Calculated properties

crystal	space group	case	functional	remark	bulk modulus [GPa]
AuZn<sub>2</sub>Ga	P4/mmm	-	DFT (PBEsol)	-	101
LiMgSeH	R-3m	-	PET-OMat-S (machine-learned potential)	-	28
PdAu<sub>5</sub>Ag<sub>4</sub>	Cmmm	-	PET-OMat-S (machine-learned potential)	-	116
AlGaWO<sub>6</sub>	P-31c	-	PET-OMat-S+D3(BJ) (machine-learned potential)	-	198
CdNbF<sub>6</sub>	Fm-3m	-	r2SCAN meta-GGA	-	77
MnCo<sub>3</sub>Te<sub>2</sub>Se<sub>2</sub>	Cmm2	-	SevenNet-l3i5 (machine-learned potential)	-	65
MgV<sub>2</sub>B<sub>6</sub>	P6/mmm	-	r2SCAN meta-GGA	-	243
FeCu<sub>9</sub>Zn<sub>2</sub>	P4/mmm	-	PET-OMat-S (machine-learned potential)	-	131
Tl2MnGeTe4	I-42m	-	DFT (PBEsol)	-	25
Hf<sub>4</sub>GaGeB<sub>2</sub>	P-6m2	constrained to the Hf<sub>4</sub>GaGeC<sub>2</sub> lattice	PET-MAD-S 1.6 (machine-learned potential)	-	145
Nb<sub>6</sub>Re<sub>7</sub>	R-3m	-	PET-OMat-S (machine-learned potential)	-	252
Pt<sub>5</sub>Ti<sub>2</sub>Al<sub>7</sub>	Cmmm	-	EAM (force field)	doubtful: it relaxed to a cell whose proportions differ from the given one's by over 8%	152
ordered Ge<sub>0.2</sub>Si<sub>0.8</sub>	I4<sub>1</sub>/amd	-	GFN1-xTB (tight binding)	-	82
HgCl2	R-3m	-	rev-vdW-DF2	-	22
FeIn4	Im-3m	-	r2SCAN meta-GGA	-	58
YAuOTe	Cmme	-	SevenNet-l3i5 (machine-learned potential)	-	71
V3Pt5	P4/mmm	-	r2SCAN meta-GGA	-	256
HfSi6C3Ge4	Cm	-	SevenNet-0 (machine-learned potential)	-	112
Co<sub>2</sub>NiPd<sub>3</sub>	P3m1	-	MACE-MPA-0 (machine-learned potential)	-	166
LaInSeTe	R3m	-	DFT (PBEsol)	-	33
Sc<sub>4</sub>ZrAg<sub>5</sub>	P4/mmm	-	r2SCAN meta-GGA	-	93
TaRuCu<sub>4</sub>	F-43m	-	r2SCAN meta-GGA	-	222
LuCu<sub>6</sub>O<sub>8</sub>	Fm-3m	-	DFT (PBEsol)	-	146
Ba<sub>2</sub>BiBr	R-3m	-	DFT (PBEsol)	-	22
Zr<sub>2</sub>PdZn	Fm-3m	-	rev-vdW-DF2	-	126
Y<sub>2</sub>Ir<sub>4</sub>InGe<sub>3</sub>	P-4m2	-	PET-OMat-S (machine-learned potential)	-	144
AgScSe<sub>2</sub>	P3m1	-	DFT (PBEsol)	-	68
NpCuSbO	P4/nmm	-	MACE-MPA-0 (machine-learned potential)	-	83
LiBGeS<sub>4</sub>	I-4	-	DFT (PBEsol)	-	44
Mn<sub>4</sub>CoNi<sub>7</sub>Al<sub>4</sub>	P-43m	-	SevenNet-0 (machine-learned potential)	-	152
LaMnTiSi<sub>2</sub>	I-4m2	-	MACE-MPA-0 (machine-learned potential)	-	94
Hf<sub>2</sub>Zr<sub>2</sub>C<sub>3</sub>O	R-3m	at 15 GPa	DFT (PBEsol)	-	294